DFT results

- diffusion of the Mo self-interstitial along the coincidence interface of tetragonal MoSi2(110) with β-Si3N4(0001), commensurate 3:1 interface supercell, rotated 29.9°, Si3N4 strained 3.1%/2.8%: r2SCAN (remark: this method missed its lab check; an idealized interface; metastable, as the host can rebuild around the defect) segregation energy of the defect from the MoSi2 lattice interior (negative = trapped at the boundary) -7.43 eV
- diffusion of the Si vacancy along the coincidence interface of tetragonal MoSi2(110) with N-terminated TiN(111), commensurate 4:9 interface supercell, rotated 0.1°, TiN strained 0.9%/0.6%: RPBE (remark: the same calculation in r2SCAN missed its lab check; an idealized interface) segregation energy of the defect from the MoSi2 lattice interior (negative = trapped at the boundary) -1.54 eV
- diffusion of the Si self-interstitial along the (103)[010] symmetric tilt grain boundary in C11b MoSi2: r2SCAN (remark: not checked against measurements) segregation energy of the defect from the MoSi2 lattice interior (negative = trapped at the boundary) -0.79 eV
- diffusion of the Si vacancy along the coincidence interface of tetragonal MoSi2(110) with N-terminated wurtzite AlN(000-1), commensurate 4:9 interface supercell, rotated 0.1°, AlN strained -2.8%/-3.1%: PBEsol (remark: the same calculation in r2SCAN missed its lab check; an idealized interface) segregation energy of the defect from the MoSi2 lattice interior (negative = trapped at the boundary) -1.18 eV
- diffusion of the Mo self-interstitial along the coincidence interface of tetragonal MoSi2(110) with Si-terminated 3C-SiC(111), commensurate 4:9 interface supercell, rotated 0.1°, SiC strained -2%/-2.3%: RPBE (remark: the same calculation in r2SCAN missed its lab check; an idealized interface; the defect's lowest form includes an antisite, and might come apart) segregation energy of the defect from the MoSi2 lattice interior (negative = trapped at the boundary) -4.90 eV